Calculated properties

Compound & Symmetry & Method & Reflectance at 450 nm [%] & Reflectance at 550 nm [%] & Reflectance at 633 nm [%] & Reflectance at 650 nm [%] \\
\hline
Mo1 Rh9 Ti2 & P4/mmm & r²SCAN & 73 & 67 & 67 & 67 \\